Simulation summary

- Ga7AlP6As2 in #35, Si_As, site fraction 1/4: r²SCAN (remark: doubtful) net spin magnetization integrated over the cell 0.333 μ_B, maximum local spin moment 0.077 μ_B